With HISS, we obtain for Sn on Hf's site in monoclinic HfO2 [P21/c] (net spin 1 μB at charge -1 and 0 μB at charge -2) (remark: one charge is never the lowest (negative U); such barriers missed their lab check, and real ones can be far lower) a ΔEb for electron capture, q = -1 (classical, from potential energy curves along the configuration coordinate) of 0.02 eV and a Marcus barrier for electron capture in charge state -1 of 0.01 eV.